{"compound": "Sc3GeS2", "space_group": "P-3m1", "method": "r2SCAN meta-GGA", "near-Fermi-level density of states (DOS, window half-width ≈ 0.4 eV) [states/eV per atom]": 0.386}
{"compound": "TiSnPt2Se8 (titanium tin platinum selenide)", "space_group": "Cm", "system": "two-dimensional structure, 3 layers thick", "method": "r2SCAN+D3(BJ)", "remark": "doubtful: the reference from which the result counts may be unsound", "ionization energy [eV]": 5.55}